DFT results

Q: What does optB88-vdW give for Mg3TiCo2Rh2 [P-4m2] (remark: doubtful: it includes the strain energy of another functional's geometry)?
A: The energy of mixing from Mg3TiRh4 and Mg3TiCo4 in the P4/mmm structure is 12.21 meV/atom.